| Formula | Space group | Method | Result |
|---|---|---|---|
| CaHfNi₁₀ | Pmmm | r2SCAN | intraband plasma frequency 3.93 eV; Fermi-surface rms average of v_F 3.19 ×10⁵ m/s; ρ_0 × λ 11.6 ×10⁻¹⁶ Ω m²; lowest plasma frequency ω_p 3.38 eV; Drude plasma energy (maximum over directions) 4.41 eV; figure of merit ρλ along the optimal transport axis 9.00 ×10⁻¹⁶ Ω m² |
| SnAs3 | R-3m | r2SCAN | intraband plasma frequency 3.94 eV; Fermi-surface rms average of v_F 8.04 ×10⁵ m/s; ρ_0 × λ 26.5 ×10⁻¹⁶ Ω m²; lowest plasma frequency ω_p 3.64 eV; Drude plasma energy (maximum over directions) 4.47 eV; figure of merit ρλ along the optimal transport axis 20.8 ×10⁻¹⁶ Ω m² |
| AgInSn | P1 | r2SCAN | intraband plasma frequency 5.67 eV; Fermi-surface rms average of v_F 9.48 ×10⁵ m/s; ρ_0 × λ 15.5 ×10⁻¹⁶ Ω m²; lowest plasma frequency ω_p 4.74 eV; Drude plasma energy (maximum over directions) 6.11 eV; figure of merit ρλ along the optimal transport axis 13.4 ×10⁻¹⁶ Ω m² |
| Ni6ZnSb | P-6m2 | r2SCAN | intraband plasma frequency 2.82 eV; Fermi-surface rms average of v_F 2.42 ×10⁵ m/s; ρ_0 × λ 16.9 ×10⁻¹⁶ Ω m²; lowest plasma frequency ω_p 2.41 eV; Drude plasma energy (maximum over directions) 3.51 eV; figure of merit ρλ along the optimal transport axis 10.1 ×10⁻¹⁶ Ω m² |
| Hf₂ZrRhAu₂Al₃ | Amm2 | r2SCAN | intraband plasma frequency 2.94 eV; Fermi-surface rms average of v_F 3.92 ×10⁵ m/s; ρ_0 × λ 24.9 ×10⁻¹⁶ Ω m²; lowest plasma frequency ω_p 2.15 eV; Drude plasma energy (maximum over directions) 4.04 eV; figure of merit ρλ along the optimal transport axis 12.4 ×10⁻¹⁶ Ω m² |
| MgMoB₄ | P6/mmm | r2SCAN | intraband plasma frequency 5.01 eV; Fermi-surface rms average of v_F 7.41 ×10⁵ m/s; ρ_0 × λ 14.7 ×10⁻¹⁶ Ω m²; lowest plasma frequency ω_p 3.27 eV; Drude plasma energy (maximum over directions) 5.68 eV; figure of merit ρλ along the optimal transport axis 11.5 ×10⁻¹⁶ Ω m² |
| SrLaAgZn | P4mm | r2SCAN | intraband plasma frequency 3.28 eV; Fermi-surface rms average of v_F 3.99 ×10⁵ m/s; ρ_0 × λ 19.4 ×10⁻¹⁶ Ω m²; lowest plasma frequency ω_p 1.83 eV; Drude plasma energy (maximum over directions) 3.81 eV; figure of merit ρλ along the optimal transport axis 14.4 ×10⁻¹⁶ Ω m² |
| Cu₂FeO₄ | I4₁/amd | r²SCAN+U | intraband plasma frequency 1.97 eV; Fermi-surface rms average of v_F 2.11 ×10⁵ m/s; ρ_0 × λ 29.2 ×10⁻¹⁶ Ω m²; lowest plasma frequency ω_p 0.40 eV; Drude plasma energy (maximum over directions) 2.40 eV; figure of merit ρλ along the optimal transport axis 19.7 ×10⁻¹⁶ Ω m² |
| Cu2MnSbO4 | P-3m1 | r²SCAN+U | intraband plasma frequency 1.40 eV; Fermi-surface rms average of v_F 1.89 ×10⁵ m/s; ρ_0 × λ 55.4 ×10⁻¹⁶ Ω m²; lowest plasma frequency ω_p 0.45 eV; Drude plasma energy (maximum over directions) 1.68 eV; figure of merit ρλ along the optimal transport axis 39.9 ×10⁻¹⁶ Ω m² |
| Ti₄TaC₅ | I4/m | r2SCAN | intraband plasma frequency 4.86 eV; Fermi-surface rms average of v_F 6.88 ×10⁵ m/s; ρ_0 × λ 14.5 ×10⁻¹⁶ Ω m²; lowest plasma frequency ω_p 4.85 eV; Drude plasma energy (maximum over directions) 4.87 eV; figure of merit ρλ along the optimal transport axis 14.3 ×10⁻¹⁶ Ω m² |
| Cs₃AgCa₂Cl₉ | P3̄m1 | r²SCAN+rVV10 | intraband plasma frequency 0.45 eV; Fermi-surface rms average of v_F 0.64 ×10⁵ m/s; ρ_0 × λ 170 ×10⁻¹⁶ Ω m²; lowest plasma frequency ω_p 0.21 eV; Drude plasma energy (maximum over directions) 0.53 eV; figure of merit ρλ along the optimal transport axis 126 ×10⁻¹⁶ Ω m² |
| Ni₄Pd₃Pt₂ | C2/m | r2SCAN | intraband plasma frequency 4.83 eV; Fermi-surface rms average of v_F 3.85 ×10⁵ m/s; ρ_0 × λ 11.3 ×10⁻¹⁶ Ω m²; lowest plasma frequency ω_p 4.49 eV; Drude plasma energy (maximum over directions) 5.04 eV; figure of merit ρλ along the optimal transport axis 10.5 ×10⁻¹⁶ Ω m² |
| ZrCoCuIn | F4̄3m | r2SCAN | intraband plasma frequency 2.25 eV; Fermi-surface rms average of v_F 3.03 ×10⁵ m/s; ρ_0 × λ 32.3 ×10⁻¹⁶ Ω m² |
| LaY₂RhAl₃Si₂ | Amm2 | r2SCAN | intraband plasma frequency 2.62 eV; Fermi-surface rms average of v_F 4.35 ×10⁵ m/s; ρ_0 × λ 32.4 ×10⁻¹⁶ Ω m²; lowest plasma frequency ω_p 2.39 eV; Drude plasma energy (maximum over directions) 2.99 eV; figure of merit ρλ along the optimal transport axis 23.2 ×10⁻¹⁶ Ω m² |
| WNi₄Cu | C2/m | r2SCAN | intraband plasma frequency 3.48 eV; Fermi-surface rms average of v_F 2.52 ×10⁵ m/s; ρ_0 × λ 11.6 ×10⁻¹⁶ Ω m²; lowest plasma frequency ω_p 3.18 eV; Drude plasma energy (maximum over directions) 3.65 eV; figure of merit ρλ along the optimal transport axis 10.4 ×10⁻¹⁶ Ω m² |
| Rb₄AmO₄ | C2/m | r2SCAN | intraband plasma frequency 0.20 eV; Fermi-surface rms average of v_F 1.31 ×10⁵ m/s; lowest plasma frequency ω_p 0.10 eV; Drude plasma energy (maximum over directions) 0.32 eV; figure of merit ρλ along the optimal transport axis 764 ×10⁻¹⁶ Ω m²; transport spin polarization P_t 81 % |
| La₅PtZn₄ | P4/mmm | r2SCAN | intraband plasma frequency 3.77 eV; Fermi-surface rms average of v_F 4.32 ×10⁵ m/s; ρ_0 × λ 16.6 ×10⁻¹⁶ Ω m²; lowest plasma frequency ω_p 3.21 eV; Drude plasma energy (maximum over directions) 4.03 eV; figure of merit ρλ along the optimal transport axis 14.7 ×10⁻¹⁶ Ω m² |
| Ti₆Zn₇ | R3̄m | r2SCAN | intraband plasma frequency 2.80 eV; Fermi-surface rms average of v_F 2.77 ×10⁵ m/s; ρ_0 × λ 19.1 ×10⁻¹⁶ Ω m²; lowest plasma frequency ω_p 1.42 eV; Drude plasma energy (maximum over directions) 3.28 eV; figure of merit ρλ along the optimal transport axis 14.4 ×10⁻¹⁶ Ω m² |
| Hf₄CuC₃ | P6₃/mmc | r2SCAN | intraband plasma frequency 3.10 eV; Fermi-surface rms average of v_F 3.60 ×10⁵ m/s; ρ_0 × λ 19.8 ×10⁻¹⁶ Ω m²; lowest plasma frequency ω_p 2.85 eV; Drude plasma energy (maximum over directions) 3.22 eV; figure of merit ρλ along the optimal transport axis 18.0 ×10⁻¹⁶ Ω m² |
| SrPt₄Zn₈ | I4/mmm | r2SCAN | intraband plasma frequency 5.42 eV; Fermi-surface rms average of v_F 7.21 ×10⁵ m/s; ρ_0 × λ 12.8 ×10⁻¹⁶ Ω m²; lowest plasma frequency ω_p 4.30 eV; Drude plasma energy (maximum over directions) 5.90 eV; figure of merit ρλ along the optimal transport axis 11.0 ×10⁻¹⁶ Ω m² |
| ZrFe2P2 | I4/mmm | r2SCAN | intraband plasma frequency 3.55 eV; Fermi-surface rms average of v_F 4.15 ×10⁵ m/s; ρ_0 × λ 17.3 ×10⁻¹⁶ Ω m²; lowest plasma frequency ω_p 3.39 eV; Drude plasma energy (maximum over directions) 3.86 eV; figure of merit ρλ along the optimal transport axis 15.7 ×10⁻¹⁶ Ω m² |
| MgSn₂Bi | P2₁/m | r²SCAN+rVV10 | intraband plasma frequency 5.39 eV; Fermi-surface rms average of v_F 9.48 ×10⁵ m/s; ρ_0 × λ 17.2 ×10⁻¹⁶ Ω m²; lowest plasma frequency ω_p 3.65 eV; Drude plasma energy (maximum over directions) 6.73 eV; figure of merit ρλ along the optimal transport axis 11.6 ×10⁻¹⁶ Ω m² |
| PdAgZn₄ | Cmmm | r2SCAN | intraband plasma frequency 8.18 eV; Fermi-surface rms average of v_F 12.7 ×10⁵ m/s; ρ_0 × λ 9.41 ×10⁻¹⁶ Ω m²; lowest plasma frequency ω_p 7.03 eV; Drude plasma energy (maximum over directions) 8.70 eV; figure of merit ρλ along the optimal transport axis 8.33 ×10⁻¹⁶ Ω m² |
| ZrCr₂ | Cmcm | r2SCAN | intraband plasma frequency 2.22 eV; Fermi-surface rms average of v_F 2.12 ×10⁵ m/s; ρ_0 × λ 22.5 ×10⁻¹⁶ Ω m²; lowest plasma frequency ω_p 2.10 eV; Drude plasma energy (maximum over directions) 2.39 eV; figure of merit ρλ along the optimal transport axis 19.5 ×10⁻¹⁶ Ω m² |
| AgIn₃Sn₂ | Cmmm | r2SCAN | intraband plasma frequency 7.49 eV; Fermi-surface rms average of v_F 11.7 ×10⁵ m/s; ρ_0 × λ 10.9 ×10⁻¹⁶ Ω m²; lowest plasma frequency ω_p 5.68 eV; Drude plasma energy (maximum over directions) 8.33 eV; figure of merit ρλ along the optimal transport axis 9.27 ×10⁻¹⁶ Ω m² |
| Ca2CuZn | P4/mmm | r2SCAN | intraband plasma frequency 5.95 eV; Fermi-surface rms average of v_F 6.48 ×10⁵ m/s; ρ_0 × λ 10.4 ×10⁻¹⁶ Ω m²; lowest plasma frequency ω_p 5.93 eV; Drude plasma energy (maximum over directions) 6.00 eV; figure of merit ρλ along the optimal transport axis 10.3 ×10⁻¹⁶ Ω m² |
| SrPt₂GaSn | P2₁/m | r2SCAN | intraband plasma frequency 4.18 eV; Fermi-surface rms average of v_F 5.11 ×10⁵ m/s; ρ_0 × λ 15.3 ×10⁻¹⁶ Ω m²; lowest plasma frequency ω_p 3.43 eV; Drude plasma energy (maximum over directions) 4.75 eV; figure of merit ρλ along the optimal transport axis 11.9 ×10⁻¹⁶ Ω m² |
| TlAgMnBr₆ | P312 | r²SCAN+U+rVV10 | intraband plasma frequency 0.76 eV; Fermi-surface rms average of v_F 2.48 ×10⁵ m/s; ρ_0 × λ 298 ×10⁻¹⁶ Ω m²; lowest plasma frequency ω_p 0.75 eV; Drude plasma energy (maximum over directions) 0.79 eV; figure of merit ρλ along the optimal transport axis 275 ×10⁻¹⁶ Ω m² |
| ScCoRu₂C | P4/mmm | r2SCAN | intraband plasma frequency 2.98 eV; Fermi-surface rms average of v_F 3.21 ×10⁵ m/s; ρ_0 × λ 19.5 ×10⁻¹⁶ Ω m²; lowest plasma frequency ω_p 2.79 eV; Drude plasma energy (maximum over directions) 3.08 eV; figure of merit ρλ along the optimal transport axis 18.7 ×10⁻¹⁶ Ω m² |
| Mg₂NiRuSb₂ | Ibam | r2SCAN | intraband plasma frequency 2.81 eV; Fermi-surface rms average of v_F 3.50 ×10⁵ m/s; ρ_0 × λ 23.7 ×10⁻¹⁶ Ω m²; lowest plasma frequency ω_p 2.56 eV; Drude plasma energy (maximum over directions) 2.94 eV; figure of merit ρλ along the optimal transport axis 22.6 ×10⁻¹⁶ Ω m² |
| CaCu₂In | Pnma | r2SCAN | intraband plasma frequency 3.56 eV; Fermi-surface rms average of v_F 5.84 ×10⁵ m/s; ρ_0 × λ 24.3 ×10⁻¹⁶ Ω m²; lowest plasma frequency ω_p 3.24 eV; Drude plasma energy (maximum over directions) 4.06 eV; figure of merit ρλ along the optimal transport axis 20.0 ×10⁻¹⁶ Ω m² |
| Y₂RuIrZn | Imm2 | r2SCAN | intraband plasma frequency 3.81 eV; Fermi-surface rms average of v_F 4.29 ×10⁵ m/s; ρ_0 × λ 16.0 ×10⁻¹⁶ Ω m²; lowest plasma frequency ω_p 3.35 eV; Drude plasma energy (maximum over directions) 4.26 eV; figure of merit ρλ along the optimal transport axis 13.3 ×10⁻¹⁶ Ω m² |